Co4NiCu (space group P-6, hexagonal) by EAM (force field) → B0 173 GPa
Mg3SnSi2O8 (space group C2/m) by HSE06 → mean atomic volume 12.1 Å³ per atom